{"compound": "La4Re6O19", "space_group": "No. 197", "method": "r2SCAN+rVV10", "elastic shear modulus [GPa]": 71, "elastic modulus [GPa]": 181}
{"compound": "CaMgS2", "space_group": "No. 59", "method": "r²SCAN", "elastic shear modulus [GPa]": 46, "elastic modulus [GPa]": 112}
{"compound": "CaTh2Sb3", "space_group": "No. 71", "method": "r²SCAN", "elastic shear modulus [GPa]": 35, "elastic modulus [GPa]": 89}
{"compound": "La3BiO", "space_group": "No. 221", "method": "r2SCAN+rVV10", "elastic shear modulus [GPa]": 29, "elastic modulus [GPa]": 76}
{"compound": "La3SbTe3", "space_group": "P213", "method": "r2SCAN+rVV10", "elastic shear modulus [GPa]": 33, "elastic modulus [GPa]": 82}
{"compound": "ThOs2P2", "space_group": "I4/mmm", "method": "r2SCAN+rVV10", "elastic shear modulus [GPa]": 62, "elastic modulus [GPa]": 165}
{"compound": "Sc3SbTe3", "space_group": "No. 214", "method": "r2SCAN+rVV10", "elastic shear modulus [GPa]": 32, "elastic modulus [GPa]": 79}
{"compound": "Nd3AsSe3", "space_group": "I4132", "method": "r2SCAN+rVV10", "elastic shear modulus [GPa]": 29, "elastic modulus [GPa]": 74}
{"compound": "Pt3In3Sn4", "space_group": "Im-3m", "method": "r²SCAN", "elastic shear modulus [GPa]": 33, "elastic modulus [GPa]": 90}
{"compound": "LiMgScTeO6", "space_group": "No. 146", "method": "r²SCAN", "elastic shear modulus [GPa]": 90, "elastic modulus [GPa]": 224}
{"compound": "Sn2AsTe", "space_group": "No. 160", "method": "r2SCAN+rVV10", "elastic shear modulus [GPa]": 9, "elastic modulus [GPa]": 26}
{"compound": "TlSc8Se3S9", "space_group": "P-3m1", "method": "r²SCAN", "elastic shear modulus [GPa]": 18, "elastic modulus [GPa]": 45}
{"compound": "Li2Ta5Ru3Ir3Al2Sn3", "space_group": "Imm2", "method": "r²SCAN", "elastic shear modulus [GPa]": 100, "elastic modulus [GPa]": 256}
{"compound": "YHf3N5", "space_group": "No. 63", "method": "GGA-PBEsol", "elastic shear modulus [GPa]": 130, "elastic modulus [GPa]": 327}
{"compound": "Zn4Re2Te3O20", "space_group": "No. 147", "method": "r2SCAN+rVV10", "elastic shear modulus [GPa]": 36, "elastic modulus [GPa]": 92}
{"compound": "Na5SbO5", "space_group": "No. 15", "method": "r²SCAN", "elastic shear modulus [GPa]": 24, "elastic modulus [GPa]": 62}